First-principles data

PW6B95-D3(BJ)//ωB97X-D3(BJ) predicts that the product complex for the gas-phase ligand-exchange reaction RhF6 + BCl3 → RhClF5 + BCl2F (quartet electronic state) (remark: not checked against measurements) has a relative enthalpy at 298 K (vs. separated reactants) of -235.6 kJ/mol.